DFT results

r2SCAN+rVV10 run on Pca2₁ ZrO2 with 6.25% Ho on cation sites, compensated by vacancies on 1.56% of O sites, cell and ions relaxed to zero stress, single Zr30Ho2O63 SQS cell finished: ⟨Z*⟩ of Ho = 3.97 e, ⟨Z*⟩ of Zr = 5.34 e, ⟨Z*⟩ of O = -2.67 e